Calculated properties

HgPbS [P3m1, No. 156]
functional: v2-sregTM
onset of the high-absorption region (α ≥ 10/μm): 1.335 eV
R at 589 nm: 46.82 %
refractive index at a wavelength of 589 nm: 4.483
extinction coefficient at 589 nm: 1.913
refractive index at a wavelength of 193 nm: 0.712
extinction coefficient at 193 nm: 1.622

GaBr2 [C2/m]
functional: rev-vdW-DF2
onset of the high-absorption region (α ≥ 10/μm): 2.646 eV
R at 589 nm: 18.28 %
refractive index at a wavelength of 589 nm: 2.494
extinction coefficient at 589 nm: 0.017
refractive index at a wavelength of 193 nm: 1.819
extinction coefficient at 193 nm: 1.043

Na<sub>2</sub>Se<sub>5</sub> [C2/m, No. 12], +2.25% shear strain between [001] and [010]
functional: evGW0@r2SCAN
onset of the high-absorption region (α ≥ 10/μm): 2.134 eV
R at 589 nm: 35.33 %
refractive index at a wavelength of 589 nm: 3.879
extinction coefficient at 589 nm: 0.430
refractive index at a wavelength of 193 nm: 1.467
extinction coefficient at 193 nm: 1.480

Ga<sub>4</sub>P<sub>3</sub>Bi [I-42m, No. 121]
functional: B3LYP
onset of the high-absorption region (α ≥ 10/μm): 2.554 eV
R at 589 nm: 33.79 %
refractive index at a wavelength of 589 nm: 3.770
extinction coefficient at 589 nm: 0.155
refractive index at a wavelength of 193 nm: 1.653
extinction coefficient at 193 nm: 2.937

ordered GeS<sub>0.5</sub>Se<sub>0.5</sub>Te [P2, No. 3]
functional: DFT-HSE06
onset of the high-absorption region (α ≥ 10/μm): 2.213 eV
R at 589 nm: 37.13 %
refractive index at a wavelength of 589 nm: 4.106
extinction coefficient at 589 nm: 0.233
refractive index at a wavelength of 193 nm: 1.919
extinction coefficient at 193 nm: 2.139

AlVO4 [I41/amd], on the lattice of ScVO4
functional: DFT-PBEsol
onset of the high-absorption region (α ≥ 10/μm): 2.949 eV
R at 589 nm: 20.70 %
refractive index at a wavelength of 589 nm: 2.670
extinction coefficient at 589 nm: 0.000
refractive index at a wavelength of 193 nm: 1.857
extinction coefficient at 193 nm: 1.258

SiCl<sub>3</sub> [R-3, No. 148], at 1.5 GPa
functional: HSEsol
onset of the high-absorption region (α ≥ 10/μm): 6.374 eV
R at 589 nm: 7.948 %
refractive index at a wavelength of 589 nm: 1.785
extinction coefficient at 589 nm: 0.000
refractive index at a wavelength of 193 nm: 2.448
extinction coefficient at 193 nm: 0.200

anatase (titania)
functional: DFT-r2SCAN
onset of the high-absorption region (α ≥ 10/μm): 3.402 eV
refractive index at a wavelength of 589 nm: 2.639
extinction coefficient at 589 nm: 0.000
refractive index at a wavelength of 193 nm: 1.890
expt.: refractive index 2.45 (anatase)

silver aluminum diselenide [P-4m2, No. 115], +3% biaxial strain in the (001) plane, other dimensions held
functional: DFT-HSE06
onset of the high-absorption region (α ≥ 10/μm): 3.526 eV
R at 589 nm: 17.87 %
refractive index at a wavelength of 589 nm: 2.459
extinction coefficient at 589 nm: 0.109
refractive index at a wavelength of 193 nm: 2.286
extinction coefficient at 193 nm: 1.491
expt.: unstrained AgAlSe2 (chalcopyrite, I-42d): refractive index 2.47

CaHF [F-43m]
functional: mBJ
onset of the high-absorption region (α ≥ 10/μm): 7.399 eV
R at 589 nm: 4.023 %
refractive index at a wavelength of 589 nm: 1.502
extinction coefficient at 589 nm: 0.000
refractive index at a wavelength of 193 nm: 1.742
extinction coefficient at 193 nm: 0.000

PbZrS3 [Pm-3m]
functional: r2SCANh+SOC
onset of the high-absorption region (α ≥ 10/μm): 1.782 eV
R at 589 nm: 44.95 %
refractive index at a wavelength of 589 nm: 4.656
extinction coefficient at 589 nm: 1.356
refractive index at a wavelength of 193 nm: 1.116
extinction coefficient at 193 nm: 1.387

Ba2BiTaO6 [R-3]
functional: EV93
onset of the high-absorption region (α ≥ 10/μm): 3.450 eV
R at 589 nm: 17.41 %
refractive index at a wavelength of 589 nm: 2.432
extinction coefficient at 589 nm: 0.000
refractive index at a wavelength of 193 nm: 1.777
extinction coefficient at 193 nm: 1.392

ordered Si<sub>0.5</sub>Ge<sub>0.5</sub> [P-4m2, No. 115], +0.5% biaxial strain in the (100) plane
functional: DFT-r2SCAN
onset of the high-absorption region (α ≥ 10/μm): 2.191 eV
R at 589 nm: 42.98 %
refractive index at a wavelength of 589 nm: 4.792
extinction coefficient at 589 nm: 0.271
refractive index at a wavelength of 193 nm: 0.951
extinction coefficient at 193 nm: 2.757

SnCdSSe [P2/m, No. 10]
functional: HSE03
onset of the high-absorption region (α ≥ 10/μm): 1.661 eV
R at 589 nm: 48.80 %
refractive index at a wavelength of 589 nm: 4.752
refractive index at a wavelength of 193 nm: 1.090
extinction coefficient at 193 nm: 1.871

selenium(IV) oxide [Pmc2<sub>1</sub>, No. 26], -1% biaxial strain in the (010) plane
functional: rev-vdW-DF2
remark: doubtful: it relaxed to a cell whose proportions differ from the given one's by over 8%
onset of the high-absorption region (α ≥ 10/μm): 3.829 eV
R at 589 nm: 16.73 %
refractive index at a wavelength of 589 nm: 2.385
extinction coefficient at 589 nm: 0.000
refractive index at a wavelength of 193 nm: 1.792
extinction coefficient at 193 nm: 1.593
expt.: unstrained SeO2 (P42/mbc): refractive index 1.76 (at 589 nm)

ordered Cd<sub>0.5</sub>Zn<sub>0.5</sub>Te [P-4m2, No. 115], +1% uniaxial strain along [110]
functional: DFT-PBEsol
onset of the high-absorption region (α ≥ 10/μm): 2.167 eV
R at 589 nm: 33.04 %
refractive index at a wavelength of 589 nm: 3.656
extinction coefficient at 589 nm: 0.402
refractive index at a wavelength of 193 nm: 1.166
extinction coefficient at 193 nm: 2.286

manganese molybdate [P4/nbm, No. 125], on the lattice of CaMoO4
functional: DFT-r2SCAN
onset of the high-absorption region (α ≥ 10/μm): 3.197 eV
R at 589 nm: 18.88 %
refractive index at a wavelength of 589 nm: 2.537
extinction coefficient at 589 nm: 0.016
refractive index at a wavelength of 193 nm: 2.166
extinction coefficient at 193 nm: 1.237
expt.: unstrained MnMoO4 (C2/m): refractive index 2.11 (mean index, strongly birefringent)

ordered Ge<sub>0.5</sub>Sn<sub>0.5</sub>S<sub>0.75</sub>Te<sub>0.25</sub> [Cm, No. 8]
functional: DFT-HSE06
onset of the high-absorption region (α ≥ 10/μm): 0.600 eV
R at 589 nm: 60.34 %
refractive index at a wavelength of 589 nm: 5.642
extinction coefficient at 589 nm: 3.577
refractive index at a wavelength of 193 nm: 1.163
extinction coefficient at 193 nm: 2.075

silver indium telluride [Pna2<sub>1</sub>, No. 33]
functional: HLE17
onset of the high-absorption region (α ≥ 10/μm): 1.872 eV
R at 589 nm: 30.16 %
refractive index at a wavelength of 589 nm: 3.163
extinction coefficient at 589 nm: 0.886
refractive index at a wavelength of 193 nm: 1.600
extinction coefficient at 193 nm: 1.954
expt.: AgInTe2 (chalcopyrite, I-42d): refractive index 3.4

KBaHgSb [P4/nmm]
functional: DFT-HSE06
onset of the high-absorption region (α ≥ 10/μm): 1.556 eV
R at 589 nm: 42.97 %
refractive index at a wavelength of 589 nm: 3.682
refractive index at a wavelength of 193 nm: 1.384
extinction coefficient at 193 nm: 1.813

Sn<sub>2</sub>LaTaO<sub>6</sub> [R-3, No. 148]
functional: DFT-r2SCAN
onset of the high-absorption region (α ≥ 10/μm): 3.404 eV
R at 589 nm: 18.85 %
refractive index at a wavelength of 589 nm: 2.535
extinction coefficient at 589 nm: 0.000
refractive index at a wavelength of 193 nm: 2.254
extinction coefficient at 193 nm: 1.617

BaGa4O7 [Pmn21]
functional: PBE0
onset of the high-absorption region (α ≥ 10/μm): 5.862 eV
R at 589 nm: 7.078 %
refractive index at a wavelength of 589 nm: 1.725
extinction coefficient at 589 nm: 0.000
refractive index at a wavelength of 193 nm: 1.993
extinction coefficient at 193 nm: 0.217

ytterbium(II) iodide [Pnnm, No. 58], +5.4% shear strain between [001] and [100]
functional: DFT-r2SCAN
onset of the high-absorption region (α ≥ 10/μm): 5.005 eV
R at 589 nm: 11.71 %
refractive index at a wavelength of 589 nm: 2.040
extinction coefficient at 589 nm: 0.000
refractive index at a wavelength of 193 nm: 2.562
extinction coefficient at 193 nm: 1.472

SrO [P63/mmc], +2% biaxial strain in the (11-20) plane, other dimensions held
functional: DFT-HSE06
onset of the high-absorption region (α ≥ 10/μm): 5.144 eV
R at 589 nm: 8.915 %
refractive index at a wavelength of 589 nm: 1.851
extinction coefficient at 589 nm: 0.000
refractive index at a wavelength of 193 nm: 2.243
extinction coefficient at 193 nm: 0.417
expt.: unstrained SrO (rock-salt, Fm-3m): refractive index 1.87 (at 589 nm)